Computed values

compound	symmetry	case	theory	remark	result
low-cristobalite SiO$_2$(101) with 4.9 single silanol groups per square nanometre	-	reaction O-Co(C5H5)* + H2O2 → O-Co(OOH)* + CpH (co-reactant's ligand exchange; following O-H* + CoCp2 → O-Co(C5H5)* + CpH; the grafted Co is bonded to one O and one OH of the surface), 1.63 nm² cell	transition-state theory on r2SCAN+rVV10	this method missed its lab check on barriers; a lower path may exist; a spin crossing wasn't calculated; the products lie above the transition state; the reference surface isn't in its lowest form; the reference surface relaxed to a lower form; the surface rearranged as it relaxed	common logarithm of the rate constant in s⁻¹ for the adsorbed reactant to cross the barrier at 300 °C 7.2; common logarithm of the rate constant in s⁻¹ for the adsorbed reactant to cross the barrier at 400 °C 8.2
amorphous phase of In-Ga-Zn-O with 1:3:2 cation stoichiometry	-	O atom (neighbours Ga at 1.83 Å (which has 4 O), Ga at 1.90 Å (4 O), In at 2.26 Å (6 O)), defect-free, quenched sample 7, 1 eV broadening, energy scale calibrated to ZnO's measured peak	LAK with a full core hole on r2SCAN geometries	such values missed their lab check; a learned potential made the glass	O K-edge onset energy (σ = 0.25 Mb) 532.28 eV; absorption-weighted mean photon energy ⟨E⟩ at the O K edge from 528 to 548 eV 538.40 eV; energy of the 1st of 2 peaks in the oxygen K-edge X-ray absorption spectrum 534.2 eV; O K-edge absorption peak energy (2nd of 2 peaks) 539.1 eV
free-standing wz-AlN(0001) (bulk space group P6_3mc, thickness of 6 cation layers)	-	2×2 cell, with 2 × (Cl⁻ added on the positive face and H⁺ added on the negative face) per 33 Å² cell	r2SCAN on r2SCAN+rVV10 geometries	not checked against measurements; includes the effect of the field from its faces' net charge; the bare film is only metastable	adsorption energy ΔE$_{ads}$ of HCl on the bare slab, normalized per pair of surface charges added (negative if stabilizing) -6.052 eV
orthorhombic Ta$_3$N$_5$	-	Ta-site Sr, on the 4c site with 6 N neighbours at a mean 2.08 Å, with chemical potentials relative to the elements of -1.66 eV for Sr and -1.68 eV for Ta	r2SCAN with HSE06 band edges	not converged with the cell's size; not checked against measurements	formation energy E$_f$ of the defect with charge +1 for a Fermi level at the top of the valence band 5.00 eV; formation energy E$_f$ of the defect with charge 0 for a Fermi level at the top of the valence band 5.36 eV; formation energy E$_f$ of the defect with charge -3 for a Fermi level at the top of the valence band 8.62 eV
CHCCHCCO/Rh(100)	-	-	RPBE//rev-vdW-DF2	the same calculation in rev-vdW-DF2 missed its lab check	chemisorption or physisorption energy (negative if bound) -4.26 eV; formation energy relative to CH$_4$(g), H$_2$O(g) and H$_2$(g) 7.10 eV
cubic BAs	-	vacancy on the As sublattice, net spin 1 μB at charge 0 and 0 μB at charge -1	DFT-HSE06	the same atoms are lower as another defect; the spin is unsure; may be a broken-symmetry spin state	acceptor level (0/-1) above E$_v$ 1.10 eV; acceptor level (0/-1) below E$_c$ 0.72 eV
perovskite SrTiO3 with 1 Ba for Sr and 1 Hf for Ti in 8 formula units	-	one quasi-random cell, stress-free, space group R3, pseudocubic axes a ≤ b ≤ c	DFT (LDA)	not checked against measurements	lattice constant a 3.893 Å; b-axis length 3.893 Å; lattice parameter c 3.893 Å; formula-unit volume 59.00 Å^3; average cation–anion–cation bond angle between linked octahedra 168.3 degrees; largest departure of a unit-cell angle from 90° 0.1 degrees
(0001)-oriented LaF$_3$ surface	-	ligand transfer F* + AlCl(CH3)2 → CH3* + AlFCl(CH3), which hands CH3 to a top La atom (originally bonded to 9 F; already with 1 CH3 in place of as many F), 1.33 nm² cell	transition-state theory on HSE06-D3(BJ)//r2SCAN+rVV10	r2SCAN+rVV10 missed its lab check on barriers; a higher saddle may lie on the way; a lower path may exist; the products lie above the transition state	lg(k/s⁻¹) at 150 °C, reactant already adsorbed -12.8; lg(k/s⁻¹) at 250 °C, reactant already adsorbed -8.0; lg(k/s⁻¹) at 350 °C, reactant already adsorbed -4.7
SiH$_3$Cl* → SiH$_2$Cl* + H* over Ni-terminated δ-Ni$_2$Si(100) (axes b < a < c) in the presence of 5.7 Cl per nm²	-	1.05 nm² cell	r2SCAN+rVV10//rev-vdW-DF2	not checked against measurements; the layer rearranges into a higher form than its reference, and a lower one may exist	reaction energy for separately adsorbed reactants and products -0.26 eV
SiH2I adsorbed on Si-terminated tetragonal MoSi2(112) precovered with 6.5 Br per nm²	-	1.24 nm² cell	RPBE//rev-vdW-DF2	the same calculation in rev-vdW-DF2 missed its lab check on clean surfaces; the surface itself rearranges; the layer has a lower arrangement that the search missed	formation energy relative to SiH$_4$(g), HI(g) and H$_2$(g) 0.47 eV; coverage-induced change in adsorption energy from the clean surface (positive if weaker) 1.60 eV
amorphous phase of In-Ga-Zn-O with 5:1:3 cation stoichiometry	-	Zn atom (bonded to 4 O; 3.13 Å from the defect) at an O vacancy (charge +2; the missing O was bonded to 3 In and 1 Zn; nearest metals Zn at 2.1 Å, In at 2.5 Å, In at 2.6 Å, In at 2.8 Å and Zn at 3.1 Å)	DFT-r2SCAN	such values missed their lab check; a learned potential made the glass; includes a lasting rearrangement of the glass	zinc-67 quadrupolar coupling C_Q -5.7 MHz; EFG asymmetry parameter η 0.47
hydroxylated α-Al2O3(0001), with 15.3 bridging OH per nm²	-	reaction O-H* + SiF4 → O-SiF3* + HF (first ligand exchange), 1.37 nm² cell	r2SCAN+rVV10	not checked against measurements; includes a rearrangement of the surface	reactant adsorption energy (negative if bound) -0.90 eV
hexagonal La$_2$O$_3$	-	Al–Al complex (Al$_{La}$–Al$_{La}$), charge +1, spin 1/2, about C1 symmetry, nucleus: La with 7 O at 2.31 to 2.75 Å, 2.75 Å from the atom with the most spin	PBEsol on HSE06 geometries	the isotropic part lacks core polarization	¹³⁹La Fermi contact hyperfine coupling -25.4 MHz; ¹³⁹La dipolar hyperfine term A$_{dip}$ (A∥ = A$_{iso}$ + 2A_dip) 16.8 MHz
amorphous Ga$_2$O$_3$	-	Ga atom (bonded to 5 O; 3.32 Å from the defect) at an O vacancy holding one H (charge -1; as H on metal; the missing O was bonded to 3 Ga; nearest metals Ga at 1.5 Å, Ga at 1.7 Å, Ga at 2.0 Å, Ga at 3.1 Å and Ga at 3.3 Å)	DFT-r2SCAN	not checked against measurements; a learned potential made the glass; metals trap two of the electrons; without the cell's charged background, about 0.2 eV higher per unit of positive charge; with the core hole its sign may differ	Ga 1s binding energy shift in the initial-state approximation, relative to the Ga mean in the pristine film -0.01 eV; initial-state chemical shift of the Ga 1s XPS binding energy from the same atom's defect-free value 0.01 eV
amorphous phase of In-Ga-Zn-O with 2:1:3 cation stoichiometry	-	Zn atom (bonded to 4 O; 1.91 Å from the defect) at an O vacancy (charge 0; the missing O was bonded to 2 In and 2 Zn; nearest metals Zn at 1.4 Å, In at 1.8 Å, Zn at 1.9 Å, In at 2.5 Å and In at 3.5 Å)	DFT-r2SCAN	not checked against measurements; a learned potential made the glass; with the core hole its sign may differ	Zn 1s binding energy shift in the initial-state approximation, relative to the Zn mean in the pristine film 0.79 eV; initial-state chemical shift of the Zn 1s XPS binding energy from the same atom's defect-free value 0.59 eV
W(NtBu)2(NMe2)2 adsorbed on bare rutile SnO2(110)	-	coverage 0.58 per nm², intact	RPBE-D3//r2SCAN+rVV10	not checked against measurements; partly dissociated, with a bond stretched by over 18%; the gap nearly closes, so it's sensitive to the cell and method; depends on the slab's thickness	E$_{slab}$+ads − E$_{slab}$ − E$_{ads}$,free -2.33 eV
cubic BN (F-43m) containing 1.3×10²¹ cm⁻³ substitutional Cd on B sites (1.56% site fraction)	-	periodic array of neutral dopants, at the undoped r2SCAN lattice, no spin-orbit coupling	DFT-r2SCAN	not checked against measurements; the valence band edge is ill-defined	calculated average energy of the lowest minority-spin dopant band in the gap above the VB edge 0.32 eV; calculated bottom of the lowest minority-spin impurity band in the gap, above the valence band edge 0.13 eV; calculated maximum energy of the lowest minority-spin defect band in the gap above the valence band edge 0.85 eV; occupancy f of the lowest minority-spin impurity band (IB) in the gap 98 %; cadmium share of the lowest minority-spin impurity-derived band in the band gap 24 %; lowest minority-spin in-gap IB weight on Cd's neighbors 46 %
MoO$_2$(acac)2 on Mo(110) with 4.6 O/nm² preadsorbed	-	1.75 nm² cell, acac: acetylacetonate	rev-vdW-DF2	-	minimum Mo(ads)-Mo(surf) bond distance 2.59 Å; closest C(ads)–Mo(surf) contact 2.26 Å; closest H(ads)–Mo(surf) contact 2.16 Å; closest O(ads)–Mo(surf) contact 2.03 Å; longest carbon-carbon bond length in the adsorbate 1.53 Å; d$_{max}$(Mo-O) within the adsorbate 2.17 Å
amorphous Ga-Zn-O with Ga:Zn = 1:2	-	O atom (bonded to 1 Ga and 2 Zn; 2.93 Å from the defect) at an O vacancy holding one H (charge +1; as H on metal; the missing O was bonded to 1 Ga and 2 Zn; nearest metals Ga at 1.8 Å, Zn at 1.9 Å, Zn at 2.4 Å, Zn at 3.3 Å and Zn at 3.4 Å)	LAK on r2SCAN geometries	such values missed their lab check; a learned potential made the glass; the sign means little, as η is near 1	nuclear quadrupole coupling constant C_Q of ¹⁷O 3.32 MHz
SiH$_3$Cl* → SiH$_3$* + Cl* on a RuSi(110) slab (CsCl type, Ru/Si-terminated) with a preadsorbed O coverage of 13.4 nm⁻²	-	0.97 nm² cell	rev-vdW-DF2	the layer has a lower arrangement that the search missed; the barrier may be too high, as the path starts above the reactants' lowest state; the surface itself rearranges; counts from the reactant's rearranged layer; the top may be too high, as its layer is in a higher form than the reactant's; may include a further rebuilding of the surface	Si-Cl separation at the saddle point for the dissociating bond 2.44 Å; magnitude of the imaginary vibrational wavenumber at the saddle point, slab kept rigid 220 cm-1; net charge on the adsorbate at the saddle point (Bader partitioning) -0.17 e; zero-point vibrational energy correction to the forward reaction barrier -0.02 eV
amorphous In-Ga-O with In:Ga = 1:2	-	Ga atom (bonded to 4 O; 3.30 Å from the defect) at interstitial H (charge -1; as H on metal; nearest metals Ga at 1.6 Å, In at 1.9 Å, Ga at 2.9 Å, Ga at 3.3 Å and In at 3.6 Å)	LAK on r2SCAN geometries	such values missed their lab check; a learned potential made the glass; usually not the lowest form at this charge	C_Q(⁷¹Ga) -21.9 MHz
Si(100)-(2×1)-H phase with all dimers doubly occupied as H–Si–Si–H	-	band of the C-C stretch of CH3 bonded to C (mixed with the rock of CH3 bonded to C; the 3rd highest in wavenumber of 3 such; 4 modes per cell) at the reacting site after the step Si-H* + Hf(NEt2)4 → Si-Hf(NEt2)3* + HNEt2, 1.2 nm² cell	DFT-PBEsol	the product may have lower forms	intensity-weighted band center in the harmonic approximation 888 cm-1
luzonite Ga3AlAs4	P-43m	Rh on Al's site, an ordered alloy	DFT-r2SCAN	-	nearest-neighbour Rh–As distance, charge state +2 2.38 Å; displacement of Rh from the lattice site in charge state +2 0.02 Å; nearest-neighbour Rh–As distance, charge state +1 2.39 Å; displacement of Rh from the lattice site in charge state +1 0.09 Å; nearest-neighbour Rh–As distance, charge state -2 2.39 Å; displacement of Rh from the lattice site in charge state -2 0.20 Å
amorphous HfO2 with 6.7 F per nm²	-	Cl atom (bonded to Ti; Cl-Ti 2.20 Å) of intact adsorbed TiCl4, coverage 0.84 per nm²	r2SCAN ΔSCF on r2SCAN+rVV10 geometries	not checked against measurements; one small patch, and a learned potential made the glass; the surface is metastable, as it has a lower form; a bond of the surface opens	Cl 2p3/2 binding energy shift relative to Cl bonded to Ti in gas-phase TiCl$_4$ -2.34 eV; Cl 2p3/2 BE shift, initial-state part (reference: Cl bonded to Ti in gas-phase TiCl$_4$) -0.99 eV; Cl 2p3/2 BE shift due to final-state effects, referenced to Cl bound to Ti in TiCl$_4$ vapor -1.35 eV
amorphous phase of In-Ga-Zn-O with 3:1:2 cation stoichiometry	-	O atom (of those within 4 Å) whose 1s level changes most at an O vacancy holding one H (charge -1; with two electrons trapped on metals)	LAK on r2SCAN geometries	such values missed their lab check; a learned potential made the glass; most sites may ionize in a larger cell; some sites aren't minima in HSE06; some sites include a lasting rearrangement of the glass; most sites are probably less stable than at charge +1	mean absolute ¹⁷O NQCC (C_Q) of 22 oxygen sites 3.30 MHz; smallest absolute ¹⁷O quadrupole coupling constant C_Q among 22 sites 1.38 MHz; largest absolute ¹⁷O NQCC (C_Q) of 22 oxygen sites 5.01 MHz; site-to-site variation in the absolute ¹⁷O quadrupole coupling constant C_Q (1σ, 22 sites) 1.16 MHz; average absolute ¹⁷O quadrupole coupling constant C_Q for the 4 sites where O is bonded to 2 In and 1 Ga 4.16 MHz; mean magnitude of the nuclear quadrupole coupling constant C_Q of ¹⁷O over the 3 sites bonded to 2 In, 1 Ga and 1 Zn 1.93 MHz
rhombohedral Bi$_2$Se$_3$	R$\bar{3}$m, #166	Bi-site Mn, in the growth that favours it most, with chemical potentials relative to the elements of -1.79 eV for Mn and -0.8 eV for Bi	r2SCAN+rVV10 with HSE06 band edges	not checked against measurements	formation energy E$_f$ of the defect with charge +1 for a Fermi level at the top of the valence band 0.72 eV; formation energy E$_f$ of the defect with charge 0 for a Fermi level at the top of the valence band 0.74 eV; formation energy E$_f$ of the defect with charge -1 for a Fermi level at the top of the valence band 0.84 eV; E$_{form}$ (E$_F$ at midgap) 0.44 eV
gas-phase reaction Mo(MeCp)(CO)(NO) + Si(NH2)(OSiH3)3 → MoH(NHSi(OSiH3)3)(MeCp)(CO)(NO)	-	second reactant: a molecular model of an amino group on oxide; surface modeled: silicon oxynitride	ωB97M-V//ωB97X-D3(BJ)	not checked against measurements	enthalpy of the singlet transition state relative to the separated reactants at 298 K -15.4 kJ mol⁻¹
wet-etch step in which HF in water breaks the Si-Ge bond of the SiGe cluster model SiH$_2$(GeH$_3$)-GeH$_3$	-	2 further explicit waters, etchant at 1 mol/L, associative path	ωB97M-V/C-PCM//B3LYP-D4	this method missed its lab check; ωB97M-V's barriers for Ge and SiGe are far above those from measured etch rates	largest free energy barrier at 25 °C measured from the reactants or any preceding minimum 128.9 kJ mol⁻¹; log₁₀(k$_{TST}$/s⁻¹) per bond (25 °C, [etchant] = 1 M) -9.8
a 6-layer stack of WS2 in AbA CaC AbA CaC AbA BcB stacking	-	sites lettered from the bottom, anions in capitals	r2SCAN+rVV10	not checked against measurements	valence band maximum at the Γ point with respect to the top-surface vacuum level -5.380 eV; layer-resolved VBM weight (layer 1, numbered bottom to top) 3 %; layer-resolved VBM weight (layer 2, numbered bottom to top) 13 %; layer-resolved VBM weight (layer 3, numbered bottom to top) 28 %; layer-resolved VBM weight (layer 4, numbered bottom to top) 28 %; layer-resolved VBM weight (layer 5, numbered bottom to top) 22 %
polar orthorhombic (Pca21) ZrO$_2$ with La on 3.12% of the cation sites and V on 3.12% of the cation sites	-	stress-free, one quasi-random Zr30LaVO64 cell	DFT-PBEsol	not checked against measurements	mean optical dielectric constant 5.61
orthorhombic Mo1 N1	Pnma, #62	V_N–Cl complex, Cl next to 6 Mo and 7 N, including the vacancy's formation, Cl taken from Cl2 gas, removed N referred to the pure element	PBEsol on rescaled r2SCAN geometries	not checked against measurements; the defect's cell may have distorted, which slightly raises its energy	dissolution energy neglecting zero-point vibrations 4.14 eV; ZPE-corrected solution energy (ZPE from r2SCAN) 4.20 eV
β-Si$_3$N$_4$(0001) (NH$_2$: 6.0/nm², NH: 6.0/nm²)	-	reaction N-H* + Pt(MeCp)Me3 → N-Pt(MeCp)Me2* + CH4 (first ligand exchange), 1.50 nm² cell	RPBE//r2SCAN+rVV10	not checked against measurements	reactant adsorption energy (negative if bound) 0.36 eV; reaction energy from separated reactants to separated products 1.28 eV; reaction energy at the best site found, after byproduct desorption and relative to the separated reactants 1.10 eV; pre-desorption reaction energy E$_{rxn}$ (vs. separated reactants) 1.21 eV; volatile by-product desorption energy 0.07 eV